Simulation summary

CuFeF₆ in P2₁/m; r²SCAN; mass per unit volume: 3.94 g/cc; decomposition energy ΔEd (compound minus competing phases): 10 meV/atom; cohesive energy Ec: 3.88 eV per atom
K₂Fe₅S₆ in F222; r²SCAN; mass per unit volume: 3.11 g/cc; decomposition energy ΔEd (compound minus competing phases): 10 meV/atom; cohesive energy Ec: 4.12 eV per atom
inverse perovskite LiSrF₃; r²SCAN; mass per unit volume: 4.53 g/cc; decomposition energy ΔEd (compound minus competing phases): 43 meV/atom; cohesive energy Ec: 4.97 eV per atom
K₂MnSnTe₄ in I4̄2m; r2SCAN+rVV10; mass per unit volume: 4.76 g/cc; decomposition energy ΔEd (compound minus competing phases): -9 meV/atom; cohesive energy Ec: 3.14 eV per atom
LiCaBi in Pnma; r2SCAN+rVV10; mass per unit volume: 5.53 g/cc; decomposition energy ΔEd (compound minus competing phases): -91 meV/atom; cohesive energy Ec: 3.10 eV per atom
LiBeBO₃ in Cc; r²SCAN; mass per unit volume: 2.94 g/cc; cohesive energy Ec: 5.99 eV per atom
YHgBr₃ in P3̄; r2SCAN+rVV10; mass per unit volume: 5.14 g/cc; decomposition energy ΔEd (compound minus competing phases): 53 meV/atom; cohesive energy Ec: 3.56 eV per atom
MgCoO₂ in P2₁/m; r2SCAN+U; mass per unit volume: 5.03 g/cc; decomposition energy ΔEd (compound minus competing phases): 4 meV/atom
NaCuCl₂ in R3̄m; GGA-PBE; mass per unit volume: 2.32 g/cc; decomposition energy ΔEd (compound minus competing phases): 13 meV/atom; cohesive energy Ec: 3.00 eV per atom
CsNaSnO₃ in Cmcm; r²SCAN; mass per unit volume: 5.19 g/cc; decomposition energy ΔEd (compound minus competing phases): 48 meV/atom; cohesive energy Ec: 4.05 eV per atom
Cu₅Fe₃S₆Cl₂ in P4̄m2; r²SCAN; mass per unit volume: 4.22 g/cc; decomposition energy ΔEd (compound minus competing phases): 13 meV/atom; cohesive energy Ec: 3.92 eV per atom
TlBi₂O₄Br in P4/nmm; r2SCAN+rVV10; mass per unit volume: 9.09 g/cc; decomposition energy ΔEd (compound minus competing phases): 126 meV/atom; cohesive energy Ec: 3.61 eV per atom; DOS(EF): 0.10 per eV per atom